Calculated properties

Formula, Space group, System, Functional, Remark, Result
Mg2Zn3Ga4, Fmmm, "(110) surface, 4.4 Å film", PET-OMAD-S (machine-learned potential), "doubtful: the cells may differ in a second way, such as a distortion that only some of them made, so their differences needn't come from the stated change", surface energy 0.71 J m-2
CrCo2In, Fm-3m, "Sn substituting for In, 1 in 8", DFT-HSE06, -, electronic density of states near the Fermi level (within about 0.4 eV) 0.503 states/eV per atom; spin polarization near EF -4.51 %; total spin magnetic moment of the cell 52.73 μ_B; highest spin moment of any atom 3.217 μ_B
Nb2V5Mo5, C2/m, -, DFT-HSE06, -, electronic density of states near the Fermi level (within about 0.4 eV) 0.714 states/eV per atom
Zr6In2N, Fm-3m, "(111) slab, t_film = 20.6 Å", r2SCAN+SOC, doubtful: it includes the strain energy of another functional's geometry, surface energy 1.66 J m-2
Hf4NbCN4, Cm, "neutral niobium on the hafnium site (Nb_Hf) (site 4 of 4), 30-atom supercell, referenced to the pure elements", optB88-vdW, doubtful: it includes the strain energy of another functional's geometry, defect formation enthalpy ΔHf 1.15 eV
Zr2AuAg, P4/mmm, -, PET-OMat-S (machine-learned potential), -, C11 94.70 GPa; C12 101.8 GPa; C13 112.9 GPa; C33 143.2 GPa; C44 57.63 GPa
Pt4S5Te3, Pm, "atomically thin sheet, 1L", r2SCAN+D3(BJ), -, average nearest-neighbor distance 2.460 Å; distance between the outermost atomic planes 8.426 Å; unit-cell edge length a 3.699 Å; b 6.394 Å
Ti3Ru3IrPt2Sn3, Imm2, -, DFT-r2SCAN, -, ΔHf -0.63 eV/atom
ZnSbTe2Cl, C2/m, -, DFT-PBEsol, -, arithmetic mean of the Voigt and Reuss shear moduli 13.38 GPa; E_VRH 35.32 GPa; highest Γ-point phonon frequency of the simulation cell 189.7 cm-1; Voigt-Reuss-Hill Poisson ratio ν_VRH 0.320; aggregate compressional wave velocity VP 2.957 km/s; aggregate shear-wave velocity VS 1.522 km/s
BeCd2Te3, Cmc21, -, PET-MAD-S 1.6 (machine-learned potential), -, ΔHf -0.54 eV/atom
Rh3Pt, I4/mmm, "(100) slab, t_film = 9.5 Å", r2SCAN+D3(BJ)-ATM, -, vacuum work function 5.24 eV
CaWO4, I41/a, -, LAK, -, computed maximum bandgap in the neighbourhood of the Fermi energy 4.788 eV; computed gap between the highest occupied and lowest unoccupied levels 4.788 eV